Calculated properties

transition-state theory on rev-vdW-DF2//r2SCAN+rVV10 predicts that the reaction H2(g) + Br* → H* + HBr(g) (exchange with a surface group; the two bonds swap partners) at a surface Si atom on Br/Si(001)-(2×1) (surface supercell of 2.36 nm²) (remark: not checked against measurements) has a log10 r (r in s⁻¹ per free site), from the gas phase at 1 Torr and 400 °C of -10.5, a log10 r (r in s⁻¹ per free site), from the gas phase at 1 Torr and 600 °C of -7.2, a log10 r (r in s⁻¹ per free site), from the gas phase at 1 Torr and 800 °C of -5.1 and a log10 r (r in s⁻¹ per free site), from the gas phase at 1 Torr and 1000 °C of -3.6.

transition-state theory on RPBE//r2SCAN+rVV10 gives the etch step (*O)2SiF2 + CH2F2(g) → (*O)SiF3 + *OCH2F (CH2F2 breaking the Si-O back bond; once the site has reacted with 1 HF) on α-cristobalite SiO2(101) surface with 4.9 single silanols/nm² (in-plane cell area of 1.63 nm²) (remark: r2SCAN+rVV10 missed its lab check on barriers) a log₁₀ of the barrier-crossing rate (s⁻¹ per free site) from the gas phase at 25 °C and 1 Torr of -43.5, a log₁₀ of the barrier-crossing rate (s⁻¹ per free site) from the gas phase at 250 °C and 1 Torr of -24.3 and a log₁₀ of the barrier-crossing rate (s⁻¹ per free site) from the gas phase at 600 °C and 1 Torr of -13.8.